DFT results

Calculations on Ruddlesden-Popper Sr3Co2O7 with r2SCAN meta-GGA yield a K0 of 132 GPa.

Calculations on V2CN [P4/mmm] with r2SCAN meta-GGA yield a K0 of 292 GPa.

With r2SCAN meta-GGA, we obtain for V2CH [P3m1] a K0 of 217 GPa.

Calculations on NaRh2Sb2 [I4/mmm] with r2SCAN meta-GGA yield a K0 of 39 GPa.

Calculations on RbRhO2 [R-3m] with GGA-PBE yield a K0 of 111 GPa.

Calculations on MnAl2O5 [C2/c] with r²SCAN+U yield a K0 of 229 GPa.

Calculations on NiAlCrO4 [P2_1] with r²SCAN+U yield a K0 of 196 GPa.

Calculations on Ti2CO [C2/m] with r2SCAN meta-GGA yield a K0 of 239 GPa.